α-cristobalite SiO2(101) with 4.9 single silanols per nm², band of the Si-O stretch of OH bonded to Si (mixed with the motion of the slab's own bonds; bend of OH bonded to Si; the higher in wavenumber of 2 such; one mode per cell) at the reacting site before the step O-MoCl4* + H2O → O-MoCl3(OH)* + HCl (earlier: MoCl5 binds at O-H and loses Cl as HCl), 1.6 nm² cell / DFT (PBEsol) / mean length of the stretching bonds: 1.632 Å
clean (110) surface of molybdenum, surface Mo atom (bonded to 10 Mo, and to Cl and Ta of the adsorbate; level with the adsorbate-free surface's top heavy atom; one of 2 alike) beside intact adsorbed TaCl5, surface concentration Γ = 0.89 nm⁻² / r²SCAN on r²SCAN+rVV10 geometries (remark: at best metastable, as a reacted form is lower) / Bader charge of Mo (ground state): 0.04 e / Bader charge of Mo (with the core hole, counting its charge): -0.42 e
wurtzite gallium nitride, B_Ga–N_i pair, charge 0, spin 1/2, about Cs symmetry, nucleus: Ga with 5 N at 1.98 to 2.17 Å, 2.17 Å from the atom with the most spin / hybrid DFT (HSE06) (remark: the isotropic part lacks core polarization) / isotropic ⁶⁹Ga hyperfine coupling a: -22.0 MHz / axial ⁶⁹Ga hyperfine coupling b (A∥ = a + 2b): -1.19 MHz
an isolated pair of neutral In atoms, lowest electronic state found, the interaction energy over the bare nuclei's repulsion / scalar-relativistic r²SCAN (remark: not checked against measurements) / screening function (0.35 Å apart): 0.0917 / screening function (0.4 Å apart): 0.0726 / screening function (0.45 Å apart): 0.0593 / screening function (0.5 Å apart): 0.0491 / screening function (0.6 Å apart): 0.0336 / screening function (0.7 Å apart): 0.0226
Al(CH3)3 adsorbed on the Ru(10-15) surface / rev-vdW-DF2 (remark: this method missed its lab check; some starts fell apart, so it may be short-lived) / adsorption energy (negative if bound): -2.69 eV / formation energy (against Al(s), CH4(g) and H2(g)): -0.68 eV
H3PO4-assisted hydrolysis of the Si–N bond in SiH2(NH2)-NHSiH3 (a cluster model of H-rich nitride or polysilazane) in aqueous solution, 3 additional explicit water molecules, 1 M etchant, associative mechanism / LC-ωPBE-D3(BJ)/SMD//B3LYP-D4 (remark: this method missed its lab check; no saddle was found, so a constrained structure stands in for it) / Gibbs energy of the sixth transition state relative to the separated reactants (Si-N breaks, 25 °C): -8.5 kJ/mol
reaction 6 Al(CH3CH(CH2)CH3)3(g) + Ru(chd)(CO)3(g) → RuAl6(s) + C6H6(g) + 9 CH3CH(CH3)CH3(g) + 9 CH3C(CH2)CH3(g) + 3 CO(g) + H2(g), chd: 1,3-cyclohexadiene / ωB97M-V with measured sublimation enthalpies and rev-vdW-DF2's formation energy of the solid (remark: this method missed its lab check) / reaction enthalpy at 298 K: -0.06 eV
SiHMe3 adsorbed on Si(100)-(2×1), with one Cl on each dimer atom, coverage 0.85 per nm², intact / r²SCAN+rVV10 (remark: not checked against measurements) / adsorption energy (negative if bound): -0.28 eV
gaseous Ru(NMe2), name: (dimethylamido)ruthenium / binary-encounter-Bethe (BEB) theory on Hartree-Fock orbitals with an ωB97M-V threshold (remark: not checked against measurements; its ionization threshold is unsure; Hartree-Fock's electronic state may differ from DFT's) / total electron-impact ionization cross section at 8 eV: 0.179 Å² / total electron-impact ionization cross section at 10 eV: 0.955 Å² / total electron-impact ionization cross section at 12 eV: 1.89 Å² / total electron-impact ionization cross section at 15 eV: 3.64 Å² / total electron-impact ionization cross section at 20 eV: 6.81 Å² / total electron-impact ionization cross section at 30 eV: 11.0 Å²
single Cl-for-Ni substitution 4.3 Å under the terminating Al plane of NiAl(100) / RPBE on rescaled rev-vdW-DF2 geometries (remark: the same calculation in rev-vdW-DF2 missed its lab check on pure metals; the clean slab may be magnetic) / substitution energy (Cl taken from gaseous HCl minus ½ H2, Ni returned to ferromagnetic solid Ni): 4.49 eV
gas-phase dissociation IrCp(CO)(PH3) → IrCp(PH3) + CO / PBE0-D3(BJ)//ωB97X-D3(BJ) (remark: not checked against measurements) / bond dissociation energy at 0 K: 3.21 eV
amorphous In-Ga-Zn-O (In:Ga:Zn = 1:1:2), O atom (bonded to 1 Ga and 3 Zn; 3.40 Å from the defect) at an O vacancy (charge 0; the missing O was bonded to 2 In and 2 Zn; nearest metals Zn at 1.7 Å, In at 2.2 Å, In at 2.6 Å, Zn at 3.0 Å and Ga at 3.1 Å) / DFT (r2SCAN) (remark: such values missed their lab check; a learned potential made the glass) / quadrupole coupling C_Q of ¹⁷O: 3.65 MHz / field-gradient asymmetry η: 0.22
unsupported (100) nanosheet comprising 3 cationic layers of orthorhombic Pca21-HfO2, without surface passivation, polar axis along [001] / HSE06 on r²SCAN+rVV10 geometries (remark: this method missed its lab check; it may have no barrier to the lower form; only metastable; the k-mesh can miss a band edge) / ionisation energy (from the bulk band edge, mean of both faces): 8.34 eV
cyclo[CH(O)CHCHCHCHCH]* → C6H6* + O* on Ir(211) / harmonic transition-state theory on r²SCAN+rVV10//rev-vdW-DF2 (remark: the same calculation in rev-vdW-DF2 missed its lab check on barriers) / log10 of the forward rate constant in s⁻¹ (200 °C): 1.9 / log10 of the forward rate constant in s⁻¹ (300 °C): 3.8 / log10 of the forward rate constant in s⁻¹ (400 °C): 5.2 / log10 of the backward rate constant in s⁻¹ (300 °C, per site at unit coverages): -7.0
gas-phase reaction La(OiPr)3 + NH3 → La(NH2)(OiPr)2 + iPrOH / PBE0-D3(BJ) (remark: not checked against measurements) / reaction enthalpy at 298 K: 88.7 kJ/mol / reaction entropy at 298 K and 1 bar: 39 J/(mol K)
a-InGaZnO4 (cooling rate 270 K/ps), O atom (bonded to 1 In and 2 Ga; 2.44 Å from the defect) at interstitial H (charge +1; as a hydroxyl; nearest metals Ga at 2.3 Å, Ga at 2.5 Å, In at 3.2 Å, Ga at 3.4 Å and In at 3.5 Å) / HSE06 on r²SCAN geometries (remark: such values missed their lab check; a learned potential made the glass; includes a lasting rearrangement of the glass) / quadrupole coupling C_Q of ¹⁷O: 5.05 MHz
Ga3≡N• dangling bond near the Si3N4/polar GaN interfaces, 0.8 Å into the GaN from interface 2, the N face, (000-1), of GaN against Si3N4, total charge 0, reaction: N• + H2 → N-H + H / HISS (remark: one path at one site in one model; the released atom ends up bonded, not free; not checked against measurements) / energy of the transition state relative to the neutral dangling bond alone and H2 in the gas: 0.65 eV / reaction energy from separated reactants to separated products: -0.38 eV
the aqueous oxidation of the Si-Sn bond of SiH3-SnH3 (a cluster model of SiGeSn) by H2O2, 3 further explicit waters, etchant at 1 mol/L, multistep oxidation / ωB97M-V/C-PCM//B3LYP-D4 (remark: this method missed its lab check) / Gibbs energy barrier at 25 °C (largest rise from the reactants or any minimum reached first): 121.7 kJ/mol / log10 of the Eyring rate per bond in s⁻¹ (25 °C, 1 mol/L of etchant): -8.5
amorphous WO3 with 4.1 OH per nm² (a model of tungsten's native oxide), inhibitor layer of butylphosphonic acid (bound by BuPO3H2 + OH* → PC4H10O3* + H2O), 1.46 nm² cell / rev-vdW-DF2//r²SCAN+rVV10 (remark: r2SCAN+rVV10 missed its lab check on layers' densities and losses; one patch of a glass that a learned potential made) / reaction energy per added molecule (from 0 to 0.7 per nm²): -1.11 eV
gas-phase reaction Hf(OMe)4 + H2O → Hf(OH)(OMe)3 + MeOH / ωB97M(2)//PBE0-D3(BJ) (remark: not checked against measurements; the saddle lies below the separated products; the reactants first form a complex; the barrier from the reactants' complex may be much higher) / activation enthalpy at 298 K (one step, from separated reactants): -7.6 kJ/mol
an O vacancy holding one H in amorphous Ga-Zn oxide (Ga:Zn = 5:1), mean over sites, Fermi level at the conduction band minimum, against ½O2 and ½H2 / DFT (r2SCAN) (remark: a learned potential made the glass; not checked against measurements) / formation energy (charge +1): 4.00 eV / formation energy (charge -1): 4.68 eV
gas-phase reaction [Ti(NMe2)4]2 → 2 Ti(NMe2)4 / r²SCAN-D4//PBE0-D3(BJ) (remark: not checked against measurements; the dimer is a loose pair) / dissociation enthalpy at 298 K: 23.5 kJ/mol
Al-terminated θ-CuAl2(100) surface with one H adatom per supercell, termination whose next layer down is (Al) at a depth of 1.09 Å, periodic surface cell of 115 Å² / DFT (r2SCAN) (remark: the bare face reconstructs in this cell) / mean Al-H bond length between added atoms and the substrate: 1.60 Å
reaction TiHCl3(g) + e⁻ → TiCl3(g) + H⁻(g) / PBE0-D3(BJ)//ωB97X-D3(BJ) (remark: not checked against measurements) / thermochemical threshold energy at 0 K: 1.41 eV